DFT (r2SCAN) predicts that Ga7InY12 [#140] has an enthalpy of formation of -0.66 eV atom⁻¹.
DFT (r2SCAN) gives TcUCd2O8 [#65] an enthalpy of formation of -2.02 eV atom⁻¹.